Simulation summary

Task: estimate the ωB97M-V//ωB97X-D3(BJ) result for gaseous HfHCl2 (name: dichlorohydridohafnium).
Answer: proportion of Hf 5d character in the vertically ionised molecular orbital 65 %, proportion of Hf 6s character in the vertically ionised molecular orbital 27 %, proportion of the orbital vacated on vertical ionisation lying outside the occupied shells of the free atoms 8 % and root-mean-square orbital radius r_rms of the electron removed by vertical ionization 1.5 Å

Q: What does rev-vdW-DF2 give for an ordered monolayer of the thiol C18H38S (R-SH → RS* + ½ H2, R = octadecyl) on bare Au(111) surface (packing density 5.49 molecules/nm², 2 per supercell) (remark: without the metal adatoms that real thiolates bind; without the herringbone reconstruction)?
A: The number of gauche defects in the tails is 0 per cell, the mean number of adsorbate–substrate bonds is 2 per molecule and the average S–Au bond length (molecule–surface) is 2.50 Å.